Computed values

Formula & Symmetry & Method & Total magnetic moment per atom [Bohr magnetons per atom] \\
\hline
Ti2TaV3C4 & P-3m1 & mBEEF & 0.3 \\